RuAuP in F-43m, No. 216
functional: DFT (PBEsol)
V/N: 15.3 A^3/atom

GeIrF6 in P3, No. 143
functional: DFT (r2SCAN)
remark: doubtful: the cells may differ in a second way, such as a distortion that only some of them made, so their differences needn't come from the stated change
E − E(R-3 ordering): -68.95 meV atom⁻¹

Cr8Ir in I4/mmm, No. 139
functional: rSCAN
remark: doubtful: it includes the strain energy of another functional's geometry
heat of formation: 0.25 eV per atom

Sc2Ag2Cu2InGa in P-4m2, No. 115
functional: DFT (r2SCAN)
V/N: 16.9 A^3/atom

Mn2AlGaGe2 in Imma, No. 74, spins ferromagnetic
functional: DFT (PBEsol)
V/N: 14.4 A^3/atom

Nb3Ru in Pm-3n, No. 223
functional: DFT (PBEsol)
reflectivity R(λ = 589 nm): 69.19 %
k at 589 nm: 5.210
n at 193 nm: 1.282
k at 193 nm: 2.963

KBiSTe in Cm, No. 8
functional: DFT (PBEsol)
V/N: 32.0 A^3/atom

ZrNb3Pt8 in Immm, No. 71
functional: LAK
density of states N(E) averaged over approximately EF ± 0.4 eV: 0.355 states/eV per atom

CuAsTe in Pbcn
functional: DFT (r2SCAN)
V/N: 24.7 A^3/atom

Mo2CrRuN4 in P-3m1, No. 164, P-3m1 order with 9% unlike pairs
functional: hybrid DFT (HSE06)
density of states N(E) averaged over approximately EF ± 0.4 eV: 0.498 states/eV per atom

Nb2Re2STe7 in P3m1
functional: DFT (r2SCAN)
remark: doubtful: it includes the strain energy of another functional's geometry
heat of formation: -0.27 eV per atom

NbMoAl6 in P4/mmm, -1.5% uniaxial strain along [001]
functional: optB88-vdW
V/N: 15.5 A^3/atom

TiMnRh2 in P4/mmm
functional: r²SCAN+SOC
remark: not the ground state
total magnetic moment per atom: 1.18 μ_B/atom

C6H8B2Te4 in P-1, No. 2
functional: r²SCAN+D3(BJ)
me*: 1.72 m₀

CsCuCoS2 in I-4m2, +4.5% uniaxial strain along [001]
functional: DFT (r2SCAN)
density of states N(E) averaged over approximately EF ± 0.2 eV: 0.678 states/eV per atom
spin polarization near the Fermi level: -99.62 %
largest local spin magnetic moment μ_spin: 2.223 μB

Mg3Ga2O6 in R3m, No. 160
functional: HSEsol
remark: doubtful
reciprocal of the direction-averaged inverse hole effective mass: 2.239 m₀

Mg3Nb6O11 in P-3m1, No. 164, -1.5% biaxial strain in the (0001) plane
functional: DFT (r2SCAN)
strain-induced change in total energy: 6.852 meV atom⁻¹
mean in-plane stress σ∥ (positive = tensile): -5.973 GPa

Cs2NaIrO6 in Fm-3m, No. 225
functional: hybrid DFT (HSE06)
calculated smallest direct gap: 1.465 eV

Fe14AlSi in Cmmm
functional: DFT (PBEsol)
total magnetic moment per atom: 1.65 μ_B/atom

C6H8P2O4S in P21/m
functional: r²SCAN+D3(BJ)
V/N: 12.8 A^3/atom

niobium dicarbide in P6/mmm, No. 191
functional: MS-B86bl
density of states N(E) averaged over approximately EF ± 0.2 eV: 0.439 states/eV per atom
average Fermi velocity: 8.264 10⁵ m/s

CsKGe2P2 in P3m1, No. 156
functional: PET-OMat-S (machine-learned potential)
bulk modulus B: 32 GPa

FeTl2 in I41/amd
functional: hybrid DFT (HSE06)
largest local spin magnetic moment μ_spin: 3.126 μB

LiBa2AuAs2 in P-6m2
functional: PET-OMAD-S (machine-learned potential)
bulk modulus B: 46 GPa